Computed values

rev-vdW-DF2 predicts that CHCHCHCHCHCHCHCH(ads) → CHCHCHCHCHCHCCH(ads) + H(ads) on the Cu(111) surface (remark: not checked against measurements) has a reaction energy for separately adsorbed reactants and products of 0.56 eV.
r2SCAN-D4//ωB97X-D3(BJ) gives the gas-phase dissociative electron attachment e⁻ + BCl2(dmp) → BCl(dmp) + Cl⁻ (dmp: 3-dimethylaminopropyl) (remark: not checked against measurements) a thermochemical threshold Eth(0 K) of 1.31 eV.
rev-vdW-DF2 predicts that a single nitrogen atom substituted into the tantalum lattice 4.6 Å beneath the (110) face (relaxed N position: off-site) (remark: this method missed its lab check on pure metals) has an E_subst for N replacing Ta, with μ(N) = E(NH3, gas) − (3/2)E(H2, gas) and μ(Ta) = E(solid Ta) per atom of 0.66 eV.
LAK on r2SCAN geometries gives an O atom (bonded to 2 In, 1 Ga and 1 Zn; 3.38 Å from the defect) at interstitial H (charge -1; as H on metal; nearest metals In at 1.7 Å, Ga at 2.6 Å, Zn at 2.7 Å, Ga at 2.8 Å and Zn at 3.1 Å) in In-Ga-Zn oxide (amorphous, 2:1:3 metal atomic ratio) (remark: such values missed their lab check; a learned potential made the glass; usually not the lowest form at this charge; includes a lasting rearrangement of the glass) a C_Q (e²qQ/h) of ¹⁷O of 1.17 MHz.
hybrid DFT (HSE06) predicts that the N_i defect in anatase O2Ti (at the lowest point of the migration energy curve) (remark: not checked against measurements) has a relaxation volume (charge state +3, electron reservoir at the VBM) of 14.1 Å3 and an Ω_rel for q = +3 with EF at the conduction-band minimum of 13.4 Å3.
DFT (PBEsol) predicts that the band of the bend of SiH bonded to three Si (2 modes per cell) at the reacting site after the step SiH3Cl(g) → SiH2Cl* + H* (at the two atoms of one dimer (bare Si and bare Si)) on adsorbate-free Si(001)-(2x1) (supercell cross-section 2.4 nm²) (remark: the product may have lower forms) has a harmonic vibrational frequency (intensity-weighted average) of 579 cm-1.
scalar-relativistic LDA gives an isolated pair of neutral Al and Au atoms (lowest electronic state found, head-on collision, by centre-of-mass energy) (remark: not checked against measurements) a distance of closest approach r0 at E = 1000 eV of 0.567 Å and a distance of closest approach r0 at E = 3000 eV of 0.3947 Å.
rev-vdW-DF2//r2SCAN+rVV10 predicts that the reaction SiCl3CH3(g) → SiCl2CH3* + Cl* (dissociative adsorption; SiCl2CH3 goes to the C atom and Cl to the Si atom) at an atom of a step's edge and a top atom bonded to it (bare Si and bare C) on otherwise hydrogen-terminated 4H-SiC(000-1) surface with steps one bilayer high (periodic surface cell, 2.62 nm²) (remark: r2SCAN+rVV10 missed its lab check on barriers) has a ΔE‡ (from the adsorbed state) of 0.18 eV, a transition-state energy relative to the separated reactants of -0.34 eV, a reverse barrier of 2.74 eV and an overall kinetic barrier (largest cumulative energy climb between any state and a later one) of 0.18 eV.
PBE0-D3(BJ)//ωB97X-D3(BJ) gives the gas-phase dissociative electron attachment e⁻ + Si(CH2tBu)F3 → SiF3 + CH2tBu⁻ (remark: not checked against measurements) a thermochemical threshold Eth(0 K) of 4.10 eV.
DFT (r2SCAN) predicts that an O atom (bonded to 1 In, 1 Ga and 1 Zn; 2.89 Å from the defect) at an O vacancy (charge 0; the missing O was bonded to 1 In, 1 Ga and 1 Zn; nearest metals Ga at 1.6 Å, In at 2.4 Å, Zn at 2.5 Å, Zn at 2.8 Å and In at 3.0 Å) in InGaZnO4 quenched into the amorphous state at 270 K ps⁻¹ (remark: such values missed their lab check; a learned potential made the glass; it may ionize in a larger cell) has a C_Q (e²qQ/h) of ¹⁷O of 5.71 MHz and an electric-field-gradient (EFG) asymmetry η of 0.26.
harmonic transition-state theory on r2SCAN+rVV10//rev-vdW-DF2 gives CH2NH(ads) → CH2N(ads) + H(ads) on the Co(0001) surface (remark: the same calculation in rev-vdW-DF2 missed its lab check on barriers) a base-10 logarithm of the forward reaction rate constant in s⁻¹ at 200 °C of 5.0, a base-10 logarithm of the forward reaction rate constant in s⁻¹ at 300 °C of 6.5, a base-10 logarithm of the forward reaction rate constant in s⁻¹ at 400 °C of 7.5, a common logarithm of the rate constant of the back reaction in s⁻¹ per site, at 300 °C and unit coverages of 2.2 and a log10 γ at 300 °C, γ = reaction probability per gas-surface collision of 0.0.
DFT (r2SCAN) gives wurtzite ZnO with Na on 16.7% of the cation sites and Ga on 16.7% of the cation sites (stress-free, one quasi-random Zn32Na8Ga8O48 cell) (remark: the same calculation in r2SCAN+rVV10 missed its lab check) an ion-clamped dielectric constant perpendicular to c of 4.03 and an extraordinary component of the high-frequency dielectric tensor, E ∥ c of 4.11.
ωB97M-V/SMD//B3LYP-D4 predicts that the second transition state in the aqueous cleavage of the Si-O bond of SiH2(SiH3)-OH (a cluster model of silicon) by HF (3 further explicit waters, etchant at 1 mol/L, associative path; at this point: 2 H transfers) has a WBI(Si–O_leaving) of 0.50, an intrinsic atomic orbital partial charge on the central silicon atom of 0.91 e and an intrinsic atomic orbital (IAO) charge of the departing oxygen of -0.90 e.
HSE06 on r2SCAN+rVV10 geometries gives polar Pca2₁ Hf0.5Zr0.5O2 containing Ca on 6.25% of cation sites together with compensating O-site vacancies on 3.12% of O sites ((111) film, 0% biaxial strain, one Hf15Zr15Ca2O62 SQS) (remark: not checked against measurements) a calculated electronic band gap (counting any defect levels) of 5.10 eV.
rev-vdW-DF2 predicts that the reaction Ni(CH2CHCH2)Cp(g) + SiH4(g) → NiSi(s) + 8/5 CpH(g) + 11/5 H2(g) (remark: this method missed its lab check, putting depositions too far uphill) has a ΔE_rxn (electronic) of -1.42 eV, a ΔG at 200 °C with each gas at 1 bar of -2.51 eV, a ΔG at 300 °C with each gas at 1 bar of -2.72 eV and a ΔG at 400 °C with each gas at 1 bar of -2.92 eV.
DFT (r2SCAN) gives vacancy-assisted diffusion of substitutional platinum on titanium sites in C54 Si2Ti (path: the lowest for long-range travel along one line) (remark: not checked against measurements) a migration barrier of 4.44 eV.